Calculated properties

Crystal, Space group, Theory, Remark, Enthalpy of mixing ΔH_mix from the I-4 end members CuHg2GaSe4 and CuHg2GaS4 [meV atom⁻¹]
CuHg2GaSe3S, #1, hybrid DFT (HSE06), doubtful: it includes the strain energy of another functional's geometry, 2.385